| Compound | Case | Functional | Si-Ge Wiberg bond order (bond to the leaving group) | Intrinsic atomic orbital charge on the central Si [e] | Intrinsic atomic orbital charge on the leaving Ge [e] |
|---|---|---|---|---|---|
| TS2 of the aqueous Si(OH)₃-Ge(GeH₃)₃ + F⁻ reaction (Si–Ge cleavage, cluster model of SiGe) | 3 further explicit waters, etchant at 1 mol/L, associative path; at this point: Si-Ge breaks | ωB97M-V/SMD//B3LYP-D4 | 0.42 | 1.82 | -0.40 |